Calculated properties

compound & symmetry & system & functional & result & measured \\
\hline
NdRhSe$_3$ & Cmcm, orthorhombic & - & DFT (r2SCAN) & volume per atom 21.5 Å³ per atom & - \\
BaAu & Cmcm, orthorhombic & - & r2SCAN with the coupling to phonons & γ (r2SCAN) 4.88 mJ/(mol K²) & - \\
GaAsO$_4$ (gallium arsenate) & Cmmm, orthorhombic & (010) surface plane & DFT (r2SCAN) & surface energy σ 0.54 J/m² & - \\
Be3Al2Si6O18 & P6/mcc & - & DFT (r2SCAN) & E$_f$ -3.08 eV per atom & formation enthalpy = -9007 kJ/mol (beryl, 298 K) \\